{"compound": "glassy Si0.79N0.16H0.05 (2.418 g/cm3)", "method": "r2SCAN+rVV10", "remark": "a learned potential made the glass", "pressure in the simulation cell [GPa]": 0.3}
{"compound": "amorphous B65Ca35 oxide", "method": "r2SCAN with HSE06's shift", "remark": "a learned potential made the glass", "calculated optical gap E_opt from Tauc extrapolation [eV]": 6.893, "refractive index (633 nm)": 1.622}